Computed values

r²SCAN+rVV10 gives HF/anatase-TiO2(101) (coverage 3.4 nm⁻², clean starting surface) (surface unit cell of 1.16 nm²) (remark: a rebuilt layer, which a real surface needn't reach; from a provisional projection) a mean H-O ICOHP for added H bonded to 1 O of -9.26 eV and an average covalent bond order ICOBI between H and O for newly added H bonded to 1 O of 0.77.